Calculated properties

single palladium adatom on a bare GaN(10-10) surface | HSE06//r²SCAN+rVV10 (remark: the same calculation in r2SCAN+rVV10 missed its lab check on barriers) | hopping diffusion barrier in the easiest direction: 0.515 eV | hopping diffusion barrier in the second easiest direction: 0.702 eV
m-phase HfO2 (P21/c) with a silicon content of 6.25% of all cations, epitaxially strained to the (001) plane of the polar phase at 0% biaxial strain, in its own lowest-energy orientation, single Hf30Si2O64 SQS | r²SCAN+rVV10 | effective coordination number of Si: 4.7 | mean bond length of Si: 1.740 Å | effective coordination number of Hf: 6.5 | mean bond length of Hf: 2.106 Å | effective coordination number of O: 3.1 | mean bond length of O: 2.064 Å
tantalum mononitride [P-6m2, no. 187], randomly distributed Si_Ta substitutional defects, concentration 6% on the tantalum sublattice, 2.9 per 100 sites overall | PBEsol | typical distance from Si to the nearest Si: 4.50 Å | typical distance from Si to the nearest Ta: 2.65 Å | typical distance from Si to the nearest N: 2.02 Å | typical distance from Ta to the nearest Ta: 2.87 Å | typical distance from Ta to the nearest N: 2.18 Å | typical distance from N to the nearest N: 2.84 Å
W(CH3)6(ads) → W(CH3)5(ads) + CH3(ads) on W(110) | RPBE//rev-vdW-DF2 (remark: the reactant is unbound in this method, so this means little) | activation barrier from the adsorbed reactant: 0.17 eV
tetragonal BTO, substitutional Ge on the Ba site (Ge_Ba) | r2SCAN (remark: the perfect host is probably unstable at 0 K) | Bader charge of the Ge atom (defect charge +2): 2.28 e | Bader charge of the Ge atom (defect charge +1): 1.83 e | Bader charge of the Ge atom (defect charge 0): 1.33 e
stage-1 LiC6 | RPBE (remark: not checked against measurements) | Fermi surface area summed over both spins: 23.8 Å⁻² | mean Fermi velocity: 8.06 ×10⁵ m/s | density of states at the Fermi level: 0.184 states/(eV atom)
HCHO/C54-TiSi2(001) adsorption system with a bare substrate, coverage 0.64 × 10¹⁴ cm⁻², molecular state | rev-vdW-DF2 (remark: the thin slab distorts; the surface is metastable, as it has a lower form) | shortest bond from adsorbate O to surface Ti: 2.21 Å
YNi2Si2 [I4/mmm, no. 139], after r2SCAN structural relaxation | r²SCAN + SOC + Boltzmann transport with a constant relaxation time (remark: the same calculation in r2SCAN missed its lab check on Hall coefficients for a constant mean free path; the mean Hall coefficient's sign depends on the scattering that is assumed) | ordinary weak-field Hall coefficient at 295 K (negative if electron-like) (field along a): 1.45 ×10⁻¹⁰ m³/C | ordinary weak-field Hall coefficient at 295 K (negative if electron-like) (field along c): -1.52 ×10⁻¹⁰ m³/C | ordinary weak-field Hall coefficient at 295 K (negative if electron-like) (averaged over directions): 0.463 ×10⁻¹⁰ m³/C
gas-phase reaction CH3Br → CH3 + Br | CCSD(T)//PBE0-D3(BJ) | bond dissociation enthalpy at 298 K: 287.4 kJ/mol
4H polytype of SiC (P6₃mc) with antimony substituted for 6.25% of its silicon atoms (3.0×10²¹ dopants per cm³), periodic neutral impurity centers of 3m symmetry, pseudo-cubic site with a first shell of 4 C, pristine r2SCAN lattice vectors, non-SOC calculation | LAK on r²SCAN geometries (remark: the same calculation in HSE06 missed its lab check; another form is close in energy, and other methods may prefer it) | optical effective mass (undoped host with as many electrons in rigid bands): 0.522 m_e | unscreened plasma energy (undoped host with as many electrons in rigid bands): 2.83 eV
zinc-blende Si0.5Ge0.5, B interstitial (B_i), ordered compound, not a random alloy, M_tot(q = 0) = 1 μB, M_tot(q = -1) = 0 μB, q = 0 in a local, not global, energy minimum | DD-r²SCAN (remark: one charge is never the lowest (negative U); the carrier changes its orbital on the way; such barriers missed their lab check, and real ones can be far lower) | Marcus capture barrier (electron capture at charge 0): 0.09 eV | Marcus capture barrier (hole capture at charge -1): 0.03 eV
aluminum nitride, Al on the N site (Al_N), charge +1, spin 3/2, about C3v symmetry, nucleus: Al with 3 N at 1.85 to 1.86 Å and 1 Al at 2.37 Å, 2.37 Å from the atom with the most spin, mean of 3 alike | DD-PBE0 on HSE06 geometries | quadrupole coupling eQVzz/h of ²⁷Al: 8.43 MHz | net spin on the atom (in its Voronoi cell): 0.243 electrons
bilayer of α-In2Se3 (fourfold side up) on α-In2Se3 (fourfold side down) in AbBcA CaBbC stacking, stacking listed bottom to top, anions in uppercase | r²SCAN+rVV10 (remark: not checked against measurements) | energy relative to AbBcA BcAaB stacking: 5.73 meV per unit cell | interlayer spacing between the facing atomic planes: 3.113 Å | interlayer shear mode of rigid layers: 11.6 cm-1 | interlayer breathing mode of rigid layers: 22.1 cm-1
reaction NH3* + O* → NH2* + OH* on the Ru(10-15) surface | RPBE//rev-vdW-DF2 (remark: not checked against measurements) | reaction energy (each species adsorbed separately): -0.18 eV
tetragonal (P42/nmc) ZrO2:Sr with Sr at a cation-site fraction of 3.12% and compensating V_O at an O-site fraction of 1.56%, epitaxially strained to the (001) plane of the polar phase at +1% biaxial strain, in its own lowest-energy orientation, single Zr31SrO63 SQS | PBEsol (remark: the same calculation in r2SCAN+rVV10 missed its lab check; the tetragonal cell is distorted, and is tetragonal only on average) | energy relative to the polar Pca21 film: 24.9 meV per formula unit
gas-phase reaction SnCl4(SMe2) → SnCl4 + Me2S | PBE0-D3(BJ) (remark: not checked against measurements) | bond dissociation enthalpy at 298 K: 52.8 kJ/mol | reaction entropy at 298 K and 1 bar: 151 J/(mol K)
amorphous InGaZnO_x (In/Ga/Zn molar ratio 4/2/3), O atom (bonded to 2 In and 2 Ga; 3.34 Å from the defect) at interstitial H (charge +1; as a hydroxyl; nearest metals Zn at 2.3 Å, Zn at 2.4 Å, In at 2.7 Å, In at 2.8 Å and Ga at 2.9 Å) | r2SCAN (remark: not checked against measurements; a learned potential made the glass; the structure isn't a minimum in HSE06; includes a lasting rearrangement of the glass; without the cell's charged background, about 0.2 eV higher per unit of positive charge; with the core hole its sign may differ) | initial-state O 1s binding-energy shift (relative to its element's mean in the defect-free film): 0.69 eV | initial-state O 1s binding-energy shift (relative to the same atom without the defect): 0.13 eV
hydroxyl-covered monoclinic HfO2(-111) with OH densities of 2.3 nm⁻² (terminal) and 2.3 nm⁻² (bridging), O atom (in C9H24HfN3O3; bonded to 2 O, and to Hf of the surface) of the adsorbed product of the step O-Hf(NEtMe)3* + O3 → O-Hf(NEtMe)2(NMeCHMe-OOOH)* (earlier: Hf(NEtMe)4 binds at O-H and loses NEtMe as HNEtMe), surface coverage 0.76 nm⁻² | r²SCAN ΔSCF on r²SCAN+rVV10 geometries (remark: its lab check passed, but had no case like this; the product may have lower forms; less sure, as electrons probably drifted into a level that the hole pulls down) | core-level O 1s binding energy (from the vacuum level of the adsorbate-free surface, calibrated to one measured line): 540.41 eV | core-level O 1s binding-energy shift (relative to the substrate's own line): 5.20 eV | final-state (screening) part of the O 1s shift (relative to the substrate's own line): 0.20 eV
Re2Al [I4/mmm], Re on Al's site | r2SCAN | relaxation volume (96-site supercell): 1.4 Å³ | Bader charge of the antisite Re atom: -0.23 e
removal of one bromine atom from an isolated TeBr(NH2) molecule to leave Te(NH2) | B2GP-PLYP-D3(BJ)//ωB97X-D3(BJ) (remark: not checked against measurements) | bond dissociation energy at 0 K: 2.25 eV
uncovered (111) face of In2O3 in its bixbyite form, C atom (in C2H5S; bonded to 3 H and C) of reacted EtSH (split into C2H5S (on In) and H (on O)), surface coverage 0.56 nm⁻² | PBEsol ΔSCF on r²SCAN+rVV10 geometries (remark: its lab check passed, but had no case like this; other products may be lower) | core-level C 1s binding energy (from the vacuum level of the adsorbate-free surface, calibrated to one measured line): 290.10 eV
Rh2Si [Pnma, no. 62], Si vacancy (V_Si) | RPBE + dilute-defect thermodynamics with r²SCAN vibrations (remark: the same calculation in r2SCAN missed its lab check on diffusion in compounds) | log10 of the equilibrium concentration per lattice site at 400 °C (stoichiometric crystal): -10.4 | log10 of the equilibrium concentration per lattice site at 400 °C (0.2 at.% excess Rh): -5.6 | log10 of the equilibrium concentration per lattice site at 400 °C (0.2 at.% excess Si): -19.8
adsorbate-free amorphous Al2O3, ligand transfer O* + CCl4 → O-CCl3* + Cl*, which hands Cl to a top Al atom (originally bonded to 3 O), surface unit cell of 1.11 nm² | r²SCAN+rVV10 (remark: one patch of a glass that a learned potential made) | length of the new Cl-Al bond in the product: 2.12 Å | length of the new C-O bond in the product: 1.34 Å
amorphous InGaZnO_x (In/Ga/Zn molar ratio 1/1/2), Ga atom (bonded to 4 O; 3.03 Å from the defect) at an O vacancy (charge +2; the missing O was bonded to 2 In and 2 Zn; nearest metals Zn at 1.7 Å, In at 2.6 Å, Ga at 3.0 Å, Zn at 3.1 Å and Zn at 3.2 Å) | HSE06 on r²SCAN geometries (remark: such values missed their lab check; a learned potential made the glass; includes a lasting rearrangement of the glass) | quadrupole coupling C_Q of ⁷¹Ga: 13.0 MHz
amorphous InGaZnO_x (In/Ga/Zn molar ratio 2/2/1), O atom (bonded to 2 In, 1 Ga and 1 Zn at 1.84 to 2.44 Å), sample 8, generated by quenching, no defect introduced | LAK on r²SCAN geometries (remark: such values missed their lab check; a learned potential made the glass; the sign means little, as η is near 1) | quadrupole coupling C_Q of ¹⁷O: -3.06 MHz
SiCl(CH3)3* on Cu(111) | detailed balance with unit sticking on rev-vdW-DF2 (remark: this method missed its lab check on binding energies) | log10 of the desorption rate constant in s⁻¹ (200 °C): 11.5 | log10 of the desorption rate constant in s⁻¹ (300 °C): 12.1 | log10 of the desorption rate constant in s⁻¹ (400 °C): 12.5
an O vacancy near the interface of amorphous Al2O3 on amorphous InGaZn4O7, 0.1 Å into the amorphous Al2O3 from interface 1, at a site bonded to 2 Al + 2 Zn | r2SCAN (remark: one site in one model; one charge is only metastable; not converged with the cell's size; the same calculation in HSE06 missed its lab check) | transition level above valence band of amorphous InGaZn4O7 (+1/0): 1.35 eV
gas-phase ion-pair formation e⁻ + AlMe2(hfac) → AlMe2⁺ + hfac⁻ + e⁻, hfac: hexafluoroacetylacetonato | ωB97M-V//ωB97X-D3(BJ) (remark: not checked against measurements) | thermochemical threshold energy at 0 K: 8.05 eV
gas-phase DI process e⁻ + SiF2(NH2)2 → 2e⁻ + SiF2(NH2)⁺ + NH2 | ωB97M-V//ωB97X-D3(BJ) (remark: not checked against measurements) | thermochemical threshold energy at 0 K: 12.53 eV
isolated slab with 10 metal-atom layers built from bulk ferroelectric Pca21 ZrO2 in the (101) orientation, bulk polarization along c, pristine surfaces, named by the polarization of the unrelaxed slab | r²SCAN+rVV10 (remark: not checked against measurements; the film left that phase as it relaxed, and what it became depends on the search) | mean cation Bader charge in cation layer 1 (counted from the polarization's positive face): 2.59 e | mean cation Bader charge in cation layer 2 (counted from the polarization's positive face): 2.67 e | mean cation Bader charge in cation layer 3 (counted from the polarization's positive face): 2.68 e | mean cation Bader charge in cation layer 4 (counted from the polarization's positive face): 2.68 e | mean cation Bader charge in cation layer 5 (counted from the polarization's positive face): 2.68 e | mean cation Bader charge in cation layer 6 (counted from the polarization's positive face): 2.68 e
the intermediate in the aqueous oxidation of the Si-Si bond of Si(SiH3)F2-SiH3 (a cluster model of silicon) by peracetic acid with HF, 3 further explicit waters, etchant at 1 mol/L, its parts already together, multistep oxidation; at this point: adduct | B3LYP-D4/C-PCM | Si-Si distance (bond to the leaving group): 2.363 Å | Si-O distance (new bond): 1.868 Å | angle between the new bond and the bond to the leaving group: 87 degrees
a-InGaZnO (In:Ga:Zn = 1:3:2) with one O atom replaced by N, O site, original bond lengths 1.84 Å (Ga), 1.88 Å (Zn), 2.22 Å (In) | HSE06 (relaxed in HSE06) (remark: a learned potential made the glass; not checked against measurements, and a related check on crystals missed; one site in one model) | transition level above valence band (+1/-1): 1.40 eV